{"formula": "(110)-oriented Mo₄Cr₅ surface", "sg": "#139", "case": "film 12.6 angstroms in thickness", "xc": "HSEsol", "remark": "doubtful: it includes the strain energy of another functional's geometry", "specific surface energy [J/m²]": 3.34}
{"formula": "BaCu₃O₄", "sg": "#65", "case": "Rb_{Ba} defect, substituted fraction x = 1/4", "xc": "r²SCAN", "net magnetic moment of the simulation cell (spin only) [μB]": 3, "largest single-site spin moment (m_max) [μB]": 0.524}